Calculated properties

rhombohedral YGaO3 (space group R32)
functional: PBEsol
remark: without LO-TO splitting
highest Γ-point phonon frequency: 630 cm⁻¹

Cd4Zn4S7Se (space group P3m1)
functional: PET-OMAD-S (machine-learned potential)
remark: without LO-TO splitting
highest Γ-point phonon frequency: 335 cm⁻¹

tetragonal Ni2AuIn (space group P4/mmm)
functional: HSE12s
remark: without LO-TO splitting
highest Γ-point phonon frequency: 218 cm⁻¹

cubic ordered Mg0.875Zn0.125 (space group Fm-3m)
functional: PBEsol
remark: without LO-TO splitting
highest Γ-point phonon frequency: 276 cm⁻¹

Fe2Pd4CuPt (space group Cmmm), at 16 GPa
functional: HSE06
remark: without LO-TO splitting
highest Γ-point phonon frequency: 277 cm⁻¹

InYTe2 (space group R3m)
functional: r²SCAN
remark: without LO-TO splitting
highest Γ-point phonon frequency: 176 cm⁻¹

GeSb2S4 (space group R-3m), -2% biaxial strain in the (0001) plane
functional: r2SCAN+rVV10
remark: without LO-TO splitting
highest Γ-point phonon frequency: 308 cm⁻¹

monoclinic CdZn3Se2Te2 (space group Pm), biaxially strained by -1.2% in the (010) plane
functional: r²SCAN
remark: without LO-TO splitting
highest Γ-point phonon frequency: 215 cm⁻¹

tetragonal MoZn8 (space group I4/mmm), with the lattice vectors of MoPd8
functional: PBEsol
remark: without LO-TO splitting
highest Γ-point phonon frequency: 181 cm⁻¹

D1a WNi4
functional: PBEsol
remark: without LO-TO splitting
highest Γ-point phonon frequency: 272 cm⁻¹

cubic MgTiIrTl (space group F-43m)
functional: PET-OMAD-S (machine-learned potential)
remark: without LO-TO splitting
highest Γ-point phonon frequency: 294 cm⁻¹

monoclinic InGa5Se5S (space group Cm)
functional: HSE06+D3(BJ)
remark: without LO-TO splitting
highest Γ-point phonon frequency: 341 cm⁻¹

rhombohedral Rb2AuCl (space group R-3m)
functional: SevenNet-l3i5 (machine-learned potential)
remark: without LO-TO splitting
highest Γ-point phonon frequency: 109 cm⁻¹

orthorhombic MgCd2Zn2S5 (space group Imm2)
functional: HSE06
remark: without LO-TO splitting
highest Γ-point phonon frequency: 388 cm⁻¹

tetragonal CoNiCd2 (space group P4/mmm)
functional: PBEsol
remark: without LO-TO splitting
highest Γ-point phonon frequency: 227 cm⁻¹

tetragonal Ti2VAg (space group P4_2/mmc)
functional: HISS
remark: without LO-TO splitting
highest Γ-point phonon frequency: 343 cm⁻¹